Rh(CH<sub>3</sub>C(O)CC(CH<sub>3</sub>)O)(CO)<sub>2</sub> surface species on the Al/Rh-terminated (110) facet of RhAl | rev-vdW-DF2 | shortest Rh–Al bond length between adsorbate and surface 2.37 Å | shortest Rh(adsorbate)–Rh(surface) bond length 2.86 Å | shortest O–Al bond length between adsorbate and surface 1.83 Å | shortest C–Rh bond length between adsorbate and surface 2.02 Å | longest Rh-C bond length in the adsorbate 2.35 Å | longest C–C bond in the adsorbed species 1.51 Å